compound, space group, case, functional, remark, result
4H-SiC, P63mc, "interstitial Rh, net spin 1 μB at charge 0 and 0 μB at charge -1", DD-r2SCAN, -, E(−/0) - E_VBM 1.84 eV; E_CBM - E(−/0) 1.67 eV
cubic BAs, "F-43m, #216", substitutional tungsten on the boron site (W_B), hybrid DFT (HSE06), "spin-orbit coupling matters here, and is left out; less sure for a partly filled d or f shell", E(0/+) - E_VBM 0.57 eV; E_CBM - E(0/+) 1.26 eV; E(−/0) - E_VBM 0.99 eV; E_CBM - E(−/0) 0.84 eV
interstitial atom of S sitting inside the free-standing Janus 2H-WSSe monolayer, -, -, r2SCAN+rVV10, the same atoms are lower as another defect; such values missed their lab check, E(−/0) - E_VBM 2.16 eV; E_CBM - E(−/0) -0.31 eV; position of the 0/-1 defect transition level relative to E_vac -3.50 eV; E(2−/−) - E_VBM 2.33 eV; E_CBM - E(2−/−) -0.48 eV; position of the -1/-2 defect transition level relative to E_vac -3.34 eV
wurtzite InN, P63mc, H on N's site, HSE06 + a hydrogenic model with r2SCAN's band mass, an unsure finite-size correction; this method missed its lab check, E(+/2+) - E_VBM 0.66 eV; E_CBM - E(+/2+) 0.02 eV; E(0/+) - E_VBM 0.68 eV; E_CBM - E(0/+) 0.00 eV
Zr_i (intralayer) in free-standing monolayer 1T-ZrS2, -, -, r2SCAN+rVV10, such values missed their lab check, E(+/2+) - E_VBM 0.98 eV; E_CBM - E(+/2+) 0.55 eV; position of the +2/+1 defect transition level relative to E_vac -5.82 eV
Mo-site Pd in free-standing 2H-MoTe2 single layer, -, -, rev-vdW-DF2, its spin or shape changed in this method; such values missed their lab check, E(0/+) - E_VBM 0.20 eV; E_CBM - E(0/+) 0.91 eV; position of the +1/0 defect transition level relative to E_vac -4.88 eV; E(−/0) - E_VBM 0.82 eV; E_CBM - E(−/0) 0.29 eV; position of the 0/-1 defect transition level relative to E_vac -4.26 eV
ordered Sc0.125Al0.875N, "Cm, #8", "substitutional rhenium on the scandium site (Re_Sc), atomically ordered alloy", G0W0@r2SCAN + r2SCAN relaxation energies, "spin-orbit coupling matters here, and is left out; less sure for a partly filled d or f shell; the host's gap may be too narrow; not converged with the cell's size; not checked against measurements", E(0/+) - E_VBM 3.76 eV
Pb2ZrTiO6, "R3m, #160", interstitial chromium (Cr_i), G0W0@r2SCAN + r2SCAN relaxation energies, a lower state may be missing; less sure for a partly filled d or f shell; an unsure finite-size correction; the host's gap is unsure; not converged with the cell's size; not checked against measurements, E(5+/6+) - E_VBM 0.55 eV
diamond cubic Si, -, interstitial tungsten (W_i), r2SCAN with HSE06 band edges, "a lower state may be missing; spin-orbit coupling matters here, and is left out; less sure for a partly filled d or f shell; a charge may not be stable", E(+/2+) - E_VBM 0.03 eV; E_CBM - E(+/2+) 1.11 eV
Cu interstitial in a-InGaZnO4, -, average of the lowest-energy sites of the cells, r2SCAN+rVV10 on r2SCAN geometries, not checked against measurements; a learned potential made the glass, E(+/2+) - E_VBM 1.07 eV
cubic InP, "F-43m, #216", interstitial aluminum (Al_i), hybrid DFT (HSE06), a lower state may be missing; this method missed its lab check, E(2+/3+) - E_VBM 0.78 eV; E_CBM - E(2+/3+) 0.63 eV; E(+/2+) - E_VBM 1.16 eV; E_CBM - E(+/2+) 0.26 eV
tetragonal ZrO2, -, substitutional sulfur on the oxygen site (S_O), r2SCAN with HSE06 band edges, an unsure finite-size correction; the host's gap may be too narrow, E(2+/6+) - E_VBM 2.46 eV; E_CBM - E(2+/6+) 3.25 eV
baddeleyite-type HfO2, -, "interstitial nitrogen (N_i), lowest-energy configuration for each charge state", hybrid DFT (HSE06), not checked against measurements, "E(2+/3+) - E_VBM 0.94 eV; d(ET − EV)/dp, +3/+2 level -21 meV/GPa; pressure coefficient of EC − ε(+3/+2) 21 meV/GPa"
Cl on an outer site of N in free-standing monolayer MoSi2N4, -, -, dielectric-dependent range-separated hybrid r2SCAN, an unsure charge correction; such values missed their lab check, E(2−/−) - E_VBM 2.97 eV; E_CBM - E(2−/−) -0.12 eV; position of the -1/-2 defect transition level relative to E_vac -3.06 eV
an adatom of Ni on free-standing monolayer InSe, -, -, dielectric-dependent range-separated hybrid r2SCAN, the defect holds the carrier little better than the perfect sheet does; such values missed their lab check, E(+/2+) - E_VBM -0.06 eV; E_CBM - E(+/2+) 3.24 eV; position of the +2/+1 defect transition level relative to E_vac -7.01 eV
hexagonal La2O3, -, substitutional arsenic on the lanthanum site (As_La), G0W0@r2SCAN + r2SCAN relaxation energies, r2SCAN misplaces the host's 4f levels; the host's gap may be too narrow; not converged with the cell's size; not checked against measurements, E(0/2+) - E_VBM 2.37 eV
ordered GeSe0.75S0.25, "P-1, #2", "substitutional carbon on the germanium site (C_Ge), ordered alloy, Wyckoff position 2i, coordinated by 3 Se at an average distance of 2.55 Å", G0W0@r2SCAN + r2SCAN+rVV10 relaxation energies, a charge may not be stable; not converged with the cell's size; not checked against measurements, E(+/2+) - E_VBM 0.31 eV
Mo_Se–V_Se complex with the vacancy across the layer in free-standing monolayer 2H-MoSe2, -, -, hybrid DFT (HSE06), the defect holds the carrier little better than the perfect sheet does; such values missed their lab check, E(2−/−) - E_VBM 2.28 eV; E_CBM - E(2−/−) -0.30 eV; position of the -1/-2 defect transition level relative to E_vac -3.45 eV
isolated lithium adatom on an unsupported 2H-WSe2 monolayer, -, -, r2SCAN+rVV10, depends on the cell's size; a carrier spreads over the cell; such values missed their lab check, E(0/+) - E_VBM 1.30 eV; E_CBM - E(0/+) 0.40 eV; position of the +1/0 defect transition level relative to E_vac -4.04 eV
bromellite (BeO), -, substitutional gallium on the beryllium site (Ga_Be), r2SCAN with HSE06 band edges, an unsure finite-size correction; the host's gap may be too narrow; this method missed its lab check, E(3−/−) - E_VBM 8.83 eV; E_CBM - E(3−/−) 0.73 eV
Zn2SnO4, "P4122, #91", "substitutional silicon on the zinc site (Si_Zn), substitutional on Wyckoff letter c (multiplicity 4), oxygen coordination number 4, mean neighbour distance 1.99 Å", r2SCAN with HSE06 band edges + a hydrogenic model with r2SCAN's band mass, the host's gap may be too narrow, E(+/2+) - E_VBM 3.16 eV; E_CBM - E(+/2+) 0.11 eV; E(0/+) - E_VBM 3.24 eV; E_CBM - E(0/+) 0.03 eV
S-site H in free-standing 2H-MoS2 single layer, -, -, r2SCAN+rVV10, such values missed their lab check, E(0/+) - E_VBM 0.45 eV; E_CBM - E(0/+) 1.31 eV; position of the +1/0 defect transition level relative to E_vac -5.71 eV; E(−/0) - E_VBM 1.43 eV; E_CBM - E(−/0) 0.34 eV; position of the 0/-1 defect transition level relative to E_vac -4.73 eV
h-BN, -, interstitial oxygen (O_i), r2SCAN+rVV10 with HSE06 band edges, a lower state may be missing; the host's gap may be too narrow, E(−/0) - E_VBM 2.37 eV; E_CBM - E(−/0) 3.15 eV; E(2−/−) - E_VBM 2.83 eV; E_CBM - E(2−/−) 2.68 eV
zinc-blende GeSi, F-43m, F on Ge's site, G0W0@r2SCAN + r2SCAN relaxation energies, not converged with the cell's size; not checked against measurements, E(0/+) - E_VBM 0.33 eV; E(−/0) - E_VBM 0.68 eV
trigonal YOF, -, substitutional phosphorus on the oxygen site (P_O), hybrid DFT (HSE06), an unsure finite-size correction; the host's gap may be too narrow; not checked against measurements, E(3+/5+) - E_VBM 2.84 eV; E_CBM - E(3+/5+) 3.79 eV
cubic diamond (C), -, substitutional niobium (Nb_C), r2SCAN with HSE06 band edges, not converged with the cell's size; less sure for a partly filled d or f shell; the host's gap may be too narrow, E(−/0) - E_VBM 3.67 eV; E_CBM - E(−/0) 1.63 eV
ordered In0.75Al0.25As, "P-43m, #215", "substitutional sodium on the aluminum site (Na_Al), atomically ordered alloy", hybrid DFT (HSE06), "spin-orbit coupling matters here, and is left out; may be too deep; not converged with the cell's size; a charge may not be stable", E(−/0) - E_VBM 0.36 eV; E_CBM - E(−/0) 0.68 eV; E(2−/−) - E_VBM 0.51 eV; E_CBM - E(2−/−) 0.53 eV
ordered Hf0.5Zr0.5O2, "P21, #4", "substitutional arsenic on the oxygen site (As_O), ordered alloy, Wyckoff position 2a, neighbors: 2 Zr + 1 Hf + 1 O, mean distance 2.21 Å", DD-RSH-CAM, an unsure finite-size correction; this method missed its lab check, E(5+/7+) - E_VBM 2.81 eV; E_CBM - E(5+/7+) 3.93 eV
WO3, P21/c, interstitial Cu, r2SCAN with HSE06 band edges, a lower state may be missing; less sure for a partly filled d or f shell; the host's gap is unsure, E(2+/3+) - E_VBM 1.64 eV; E_CBM - E(2+/3+) 1.47 eV; E(+/2+) - E_VBM 1.96 eV; E_CBM - E(+/2+) 1.15 eV
Be_Sn defect in a free-standing 1T-SnS2 monolayer, -, -, r2SCAN+rVV10, one charge is never the lowest in HSE06 (negative U); such values missed their lab check, E(−/0) - E_VBM 2.00 eV; E_CBM - E(−/0) -0.05 eV; position of the 0/-1 defect transition level relative to E_vac -5.11 eV; E(2−/−) - E_VBM 1.70 eV; E_CBM - E(2−/−) 0.25 eV; position of the -1/-2 defect transition level relative to E_vac -5.41 eV
quartz (SiO2), "P3221, #154", "substitutional platinum on the silicon site (Pt_Si), spin magnetic moments of 1 and 0 μB in charge states -3 and -4, respectively", DD-r2SCAN, one charge is never the lowest (negative U); an unsure charge correction, E(4−/3−) - E_VBM 8.96 eV; E_CBM - E(4−/3−) 1.62 eV
β-Si3N4, "P63/m, #176", "phosphorus-vacancy pair (P_Si–v_N), lowest-energy configuration for each charge state", hybrid DFT (HSE06), its two charges lie on unlike sites or axes; not checked against measurements, "E(3−/0) - E_VBM 4.23 eV; d(ET − EV)/dp, 0/-3 level 27 meV/GPa; pressure coefficient of EC − ε(0/-3) -13 meV/GPa"